1. monoclinic Li2MnZrS4 in P2/m: DFT-r2SCAN average net Bader charge per Li atom 0.91 e, average net Bader charge per Mn atom 1.29 e, average net Bader charge per Zr atom 2.21 e, average net Bader charge per S atom -1.33 e
2. triclinic C20H24Cl6Sn2 in P-1: r²SCAN+rVV10 average net Bader charge per Sn atom 1.86 e, average net Bader charge per C atom -0.06 e, average net Bader charge per H atom 0.04 e, average net Bader charge per Cl atom -0.57 e
3. tetragonal CaRhGa6 in P4/mmm: DFT-r2SCAN average net Bader charge per Ca atom 1.39 e, average net Bader charge per Rh atom -1.05 e, average net Bader charge per Ga atom -0.06 e
4. tetragonal Ca4Pd3Bi8 in P-4m2: r²SCAN+rVV10 average net Bader charge per Ca atom 1.38 e, average net Bader charge per Pd atom -0.74 e, average net Bader charge per Bi atom -0.41 e
5. hexagonal Ba2RhGa3 in P63/mmc: DFT-r2SCAN average net Bader charge per Ba atom 1.11 e, average net Bader charge per Rh atom -1.02 e, average net Bader charge per Ga atom -0.40 e
6. tetragonal CaNi2Zn4 in I4/mmm: DFT-r2SCAN average net Bader charge per Ca atom 1.30 e, average net Bader charge per Ni atom -0.33 e, average net Bader charge per Zn atom -0.16 e
7. hexagonal Sr3N in P63/mcm: r²SCAN+rVV10 average net Bader charge per Sr atom 0.69 e, average net Bader charge per N atom -2.06 e
8. tetragonal Ta4NbIr5 in P4/mmm: DFT-r2SCAN average net Bader charge per Ta atom 1.31 e, average net Bader charge per Nb atom 1.21 e, average net Bader charge per Ir atom -1.29 e
9. HfCoIrZn in F-43m: DFT-r2SCAN average net Bader charge per Hf atom 1.68 e, average net Bader charge per Co atom -0.29 e, average net Bader charge per Ir atom -1.66 e, average net Bader charge per Zn atom 0.27 e
10. rhombohedral MgCdPo2 in R3m: r²SCAN+rVV10 average net Bader charge per Mg atom 1.56 e, average net Bader charge per Cd atom 0.50 e, average net Bader charge per Po atom -1.03 e
11. hexagonal Ca2Ir7Al12 in P-6: DFT-r2SCAN average net Bader charge per Ca atom 1.41 e, average net Bader charge per Ir atom -3.73 e, average net Bader charge per Al atom 1.94 e
12. tetragonal ScZr9In2 in P4/mmm: DFT-r2SCAN average net Bader charge per Sc atom 1.18 e, average net Bader charge per Zr atom 0.20 e, average net Bader charge per In atom -1.49 e
13. monoclinic CaMgF4 in C2/c: DFT-r2SCAN average net Bader charge per Ca atom 1.69 e, average net Bader charge per Mg atom 1.80 e, average net Bader charge per F atom -0.87 e
14. TiPd4Pt3 in Immm: DFT-r2SCAN average net Bader charge per Ti atom 1.68 e, average net Bader charge per Pd atom -0.06 e, average net Bader charge per Pt atom -0.48 e
15. cubic Mo6ZnSi in Pm-3: DFT-r2SCAN average net Bader charge per Mo atom 0.15 e, average net Bader charge per Zn atom -0.23 e, average net Bader charge per Si atom -0.67 e
16. Rb3Ni2PaO6 in C2/m: r²SCAN+U average net Bader charge per Rb atom 0.82 e, average net Bader charge per Ni atom 1.28 e, average net Bader charge per Pa atom 2.86 e, average net Bader charge per O atom -1.31 e
17. trigonal Mn4Ga2CN in P-3m1: DFT-r2SCAN average net Bader charge per Mn atom 0.92 e, average net Bader charge per Ga atom -0.34 e, average net Bader charge per C atom -1.38 e, average net Bader charge per N atom -1.59 e
18. SrCdGe in Pnma: DFT-r2SCAN average net Bader charge per Sr atom 1.35 e, average net Bader charge per Cd atom -0.08 e, average net Bader charge per Ge atom -1.27 e
19. trigonal CaMgPt2Ga2 in P-3m1: DFT-r2SCAN average net Bader charge per Ca atom 1.46 e, average net Bader charge per Mg atom 1.62 e, average net Bader charge per Pt atom -1.73 e, average net Bader charge per Ga atom 0.19 e
20. hexagonal Sc6GaSb2 in P-62m: DFT-r2SCAN average net Bader charge per Sc atom 1.25 e, average net Bader charge per Ga atom -2.90 e, average net Bader charge per Sb atom -2.30 e
21. orthorhombic TlCuInF6 in Imma: r²SCAN+U average net Bader charge per Tl atom 0.91 e, average net Bader charge per Cu atom 1.48 e, average net Bader charge per In atom 2.20 e, average net Bader charge per F atom -0.76 e
22. VMo2O6 in P42/mnm: r²SCAN+U average net Bader charge per V atom 2.18 e, average net Bader charge per Mo atom 2.42 e, average net Bader charge per O atom -1.17 e
23. MoPdPt in Pmmm: DFT-r2SCAN average net Bader charge per Mo atom 0.99 e, average net Bader charge per Pd atom -0.34 e, average net Bader charge per Pt atom -0.65 e
24. cubic La2Y2Pt3 in I213: DFT-r2SCAN average net Bader charge per La atom 1.39 e, average net Bader charge per Y atom 1.70 e, average net Bader charge per Pt atom -2.06 e